Simulation summary

Crystal	Space group	System	Method	Remark	Result
TiN	-	diffusion of Ti-site Zr via Ti vacancies, path: the lowest for long-range travel	DFT-PBEsol	not checked against measurements	migration energy 4.59 eV; pressure derivative of the migration barrier, dE_m/dP 3.8 Å3; dE_m/dε for in-plane biaxial strain, (001) plane (ε > 0 in tension, min. over orientations) -318 meV/%; strain derivative of the migration barrier for biaxial strain in the (001) plane (tensile positive), maximum over orientations -12 meV/%; minimum strain derivative of the migration barrier over orientations, uniaxial stress along [100] (tensile strain positive) -133 meV/%; largest (most positive) strain coefficient of the migration energy among orientations, under uniaxial tension along [100] 122 meV/%
silicon adatom on the mixed hafnium–silicon termination of CuAl$_2$-type Hf$_2$Si(101)	-	unreconstructed, termination with the lowest surface energy	DFT-r2SCAN	this method missed its lab check on pure metals' adatoms; may include the magnetism of the slab's underside; this ideal face wouldn't be stable in equilibrium	barrier height for migration along the [$\bar{1}$$\bar{1}$1] direction 2.62 eV; migration barrier across [$\bar{1}$$\bar{1}$1] 2.84 eV
diffusion of the Cu self-interstitial along the (112)[1-10] symmetric tilt grain boundary in θ-CuAl2	-	-	DFT-r2SCAN	not checked against measurements; may depend on the cell's width	migration activation energy E$_a$,m parallel to [1$\bar{1}$0] 1.26 eV; migration activation energy E$_a$,m parallel to [11$\bar{1}$] 1.26 eV; lowest-direction migration energy relative to bulk 0.52 eV; migration barrier in the easiest direction minus the bulk's, plus the segregation energy -0.72 eV
W	Im-3m	F migration by the interstitial mechanism, path: the lowest for long-range travel	DFT-PBEsol	-	migration energy 0.36 eV
the Si vacancy on Rh/Si-terminated B20 RhSi(100)	-	ideal cut, lowest-energy termination	DFT-r2SCAN	this method missed its lab check on pure metals' adatoms	hopping barrier in the faster of two perpendicular in-plane directions 1.30 eV; activation energy of diffusion, formation plus migration (along the faster of two perpendicular surface axes, stoichiometric crystal at 300 °C) 1.91 eV; hopping barrier in the slower of two perpendicular in-plane directions 1.70 eV; activation energy of diffusion, formation plus migration (along the slower of two perpendicular surface axes, stoichiometric crystal at 300 °C) 2.30 eV
Al5Mo	R-3c	Mo on Al's site paired with one Al vacancy	DFT-r2SCAN	this method missed its lab check on diffusion in compounds	migration barrier in the basal plane 1.72 eV; basal-plane diffusion activation energy Q, E$_f$ + E$_m$, stoichiometric composition at 300 °C 4.98 eV; in-plane (basal) migration barrier E$_m$ (reference: lowest metastable intermediate on the path) 1.34 eV; c-axis migration barrier 2.22 eV; Q∥c (formation plus migration), stoichiometric crystal at 300 °C 5.48 eV; migration barrier along the c axis relative to the lowest metastable state on the path 1.84 eV
Al$_3$Sc	Pm$\bar{3}$m	Al–vacancy pair on the Sc sublattice	DFT-r2SCAN	this method missed its lab check on diffusion in compounds	migration energy 3.61 eV; activation energy for diffusion (formation + migration), stoichiometric crystal at 300 °C 6.69 eV; diffusion barrier with the lowest metastable state along the pathway as the energy zero 2.22 eV
WC-type TaN	-	diffusion of Ta-site Si via Ta vacancies, path: the lowest for long-range travel within one plane	DFT-r2SCAN	not checked against measurements	migration energy 3.77 eV; pressure derivative of the migration barrier, dE_m/dP 3.9 Å3; strain derivative of the migration barrier for biaxial strain in the (001) plane (tensile positive) -173 meV/%; minimum strain derivative of the migration barrier over orientations, uniaxial stress along [100] (tensile strain positive) -95 meV/%; largest (most positive) strain coefficient of the migration energy among orientations, under uniaxial tension along [100] 6 meV/%